First-principles data

Calculations on the reaction HI* → H* + I* on Ru(0001) precovered with 1.9 (Cp) per nm² (1.59 nm² cell) with optB88-vdW//rev-vdW-DF2 (remark: the same calculation in rev-vdW-DF2 missed its lab check on clean surfaces' barriers) yield an activation energy from the adsorbed reactant of 0.21 eV and an ETS − E(separately adsorbed products) of 2.46 eV.

Calculations on the reaction Al(dmap)(CH3)2* → Al(dmap)(CH3)* + CH3* on Al-terminated Ni2Al3(10-11) (dmap: 1-dimethylamino-2-propoxide) with optB88-vdW//rev-vdW-DF2 (remark: this method puts whole depositions too far uphill) yield a reaction energy at infinite separation of the adsorbed species of -0.77 eV.